{"compound": "theta-aluminum oxide", "system": "nearest-neighbor N_O–v_O pair, charge 0, spin 1/2, on the O site with 3 Al at a mean 1.83 Å and the O site with 4 Al at a mean 1.93 Å, about Cs symmetry", "method": "DD-PBE0 on HSE06 geometries", "remark": "this charge is never the stable one", "net spin on all the Al atoms [electrons]": 0.69, "net spin on all the N atoms [electrons]": 0.04, "net spin on all the O atoms [electrons]": 0.27}
{"compound": "aluminum nitride", "system": "Li_Al center, charge 0, spin 1, about Cs symmetry", "method": "DFT-HSE06", "net spin on all the Al atoms [electrons]": 0.00, "net spin on all the Li atoms [electrons]": 0.06, "net spin on all the N atoms [electrons]": 1.94}
{"compound": "ordered Hf0.5Zr0.5O2", "space_group": "Pc", "system": "nearest-neighbor Al_Zr–Si_Hf pair, polar orthorhombic phase, Hf and Zr in alternate (001) planes, charge 0, spin 1/2, about C1 symmetry", "method": "PBEsol on HSE06 geometries", "remark": "a lower, rearranged state exists", "net spin on all the Al atoms [electrons]": 0.00, "net spin on all the Hf atoms [electrons]": 0.00, "net spin on all the O atoms [electrons]": 1.02, "net spin on all the Si atoms [electrons]": -0.01, "net spin on all the Zr atoms [electrons]": -0.01}